Task: estimate the DFT (r2SCAN) result for luzonite-type InGa$_{3}$P$_{4}$ (No. 215).
Answer: V/N 22 A^3/atom

Task: estimate the DFT (PBEsol) result for K$_{2}$Be$_{2}$PAs (No. 187) (remark: without LO-TO splitting).
Answer: highest-frequency Γ mode without LO–TO splitting 587 1/cm

Task: estimate the DFT (PBEsol) result for titanite-type CaGe2O5 (C2/c) (-3% uniaxial strain along [010]).
Answer: theoretical minimum direct energy gap 2.827 eV

Task: estimate the hybrid DFT (HSE06) result for Mg$_{4}$LaCd (No. 123).
Answer: theoretical band gap E$_{g}$ 0.0 eV

Q: What does GLLB-SC give for CsH$_{2}$N (No. 8)?
A: The theoretical band gap E$_{g}$ is 5.1 eV.

Task: estimate the PET-OMat-S (machine-learned potential) result for kesterite-type Cu$_{2}$MnGeS$_{4}$.
Answer: arithmetic mean of the Voigt and Reuss shear moduli 28.24 GPa, Hill-averaged Young's modulus 74.88 GPa, maximum phonon frequency at Γ (simulation cell) 365.4 1/cm, Hill-averaged Poisson ratio 0.326, isotropic aggregate V$_{P}$ 5.149 km s⁻¹ and transverse acoustic velocity v$_{T}$ in polycrystalline form 2.616 km s⁻¹

Q: What does DFT (r2SCAN) give for MgHf$_{3}$P$_{4}$ (No. 221)?
A: The density ρ is 7.843 g cm⁻³, the nearest-neighbor distance averaged over all atoms is 2.625 angstrom, the length of lattice vector a is 5.251 angstrom and the mean distance between the phosphorus site and the 6 closest atoms is 2.625 angstrom.

Q: What does DFT (LDA) give for Zn$_{6}$SeTe$_{3}$S$_{2}$ (No. 5)?
A: The electronic density of states near the Fermi level (within about 0.4 eV) is 0.250 states/eV per atom.

Q: What does TPSSh give for Ga2SiTe (I-42d)?
A: The theoretical minimum direct energy gap is 1.537 eV.

Task: estimate the SCAN result for LuAlSn (No. 187) (remark: doubtful).
Answer: Fermi velocity averaged over the Fermi surface 6.356 10⁵ m/s

Q: What does hybrid DFT (HSE06) give for Mg$_{2}$Ge$_{2}$P$_{3}$Sb (No. 5)?
A: The theoretical minimum direct energy gap is 1.639 eV.

Q: What does hybrid DFT (HSE06) give for TaWMoN$_{3}$ (No. 146) (remark: doubtful: it includes the strain energy of another functional's geometry)?
A: The formation energy is -0.5 eV per atom.